{"compound": "fluorite-type PtGa₂", "space_group": "Fm3̄m", "system": "-1% uniaxial strain along [001]", "method": "SevenNet-0 (machine-learned potential)", "elastic strain energy [meV atom⁻¹]": -0.149, "stress along the uniaxial loading direction (positive for tension) [GPa]": 0.257}
{"compound": "Pt₂SeS", "space_group": "Fmmm", "method": "r2SCAN meta-GGA", "softest optical mode frequency at q = 0 (negative if unstable) [cm^-1]": 76.93}